Computed values

Formula  Symmetry  Method  Result
orthorhombic GaMoO8Sr4  Cmmm, no. 65  r2SCAN+U  NN Mo–O separation 1.93 Å; NN Ga–O separation 1.97 Å; NN Sr–O separation 2.45 Å
Ba4La2Cu6O13  Fmmm  r2SCAN  NN Cu–O separation 1.81 Å; NN La–O separation 2.49 Å; NN Ba–O separation 2.73 Å
orthorhombic CuPrSSe2Sr  Cmcm, no. 63  r2SCAN  NN Cu–S separation 2.45 Å; NN Cu–Se separation 2.47 Å; NN Pr–S separation 2.86 Å; NN Sr–S separation 3.04 Å
HfRu3Ga2  P-3m1  r2SCAN  NN Ru–Ga separation 2.60 Å; NN Hf–Ru separation 2.63 Å
monoclinic As4HfLa2Sc  P2/m, no. 10  r2SCAN  NN Hf–As separation 2.76 Å; NN Sc–As separation 2.79 Å; NN La–As separation 3.02 Å
K2S5  P212121  r2SCAN+rVV10  nearest-neighbour spacing d(S–S) 2.05 Å; NN K–S separation 3.16 Å
CuBeF5  C2/c  r2SCAN  NN Be–F separation 1.55 Å; NN Cu–F separation 1.88 Å
triclinic Mn5NbO24P6  P1, no. 1  r2SCAN+U  NN P–O separation 1.49 Å; NN Mn–O separation 1.87 Å; NN Nb–O separation 1.89 Å
tetragonal Au2CuMn  P4/mmm, no. 123  r2SCAN  NN Cu–Au separation 2.69 Å; NN Mn–Au separation 2.75 Å
orthorhombic CuPt2Sc2Zn  Ibam, no. 72  r2SCAN  NN Pt–Zn separation 2.61 Å; NN Pt–Cu separation 2.64 Å; NN Sc–Pt separation 2.73 Å
Ba2AuZn  Amm2  r2SCAN  NN Au–Zn separation 2.75 Å; NN Ba–Au separation 3.39 Å; NN Ba–Zn separation 3.39 Å
rhombohedral Ag6Mg8Sn  R-3, no. 148  r2SCAN  NN Mg–Ag separation 2.77 Å; NN Ag–Sn separation 2.86 Å
tetragonal ordered Hf0.5Ti1.5P  I4mm, no. 107  r2SCAN  nearest-neighbour spacing d(Ti–Ti) 2.56 Å; NN Ti–P separation 2.59 Å; NN Hf–P separation 2.62 Å
LuUO4  R-3m  r2SCAN+U  NN U–O separation 2.13 Å; NN Lu–O separation 2.29 Å
orthorhombic Hf2Ti  Pnma, no. 62  r2SCAN  NN Hf–Ti separation 2.85 Å
monoclinic FrH2N  P21/m, no. 11  r2SCAN  NN N–H separation 1.02 Å; NN Fr–N separation 3.20 Å